At the r2SCAN level, KB6 (potassium hexaboride) (Pm-3m, No. 221) shows a number of electrons in occupied 3p states per K atom of 6.0, a mean energy of the filled potassium 3p states measured from the Fermi level of -12.37 eV, a number of electrons in occupied 2p states per B atom of 2.4 and a mean energy of the filled boron 2p states measured from the Fermi level of -3.26 eV.

At the r2SCAN level, pyrochlore Os2Hg2O7 shows a shortest Os–O bond length of 1.94 angstrom and a shortest Hg–O bond length of 2.23 angstrom.